First-principles data

| crystal | symmetry | case | functional | crystal density [g/cm^3] | E_coh [eV per atom] | electronic density of states at the Fermi level N(E_F) [per eV per atom] |
|---|---|---|---|---|---|---|
| Zr3V2GaAl3 | No. 193 | spin-unpolarized | r2SCAN meta-GGA | 5.56 | 4.78 | 0.941 |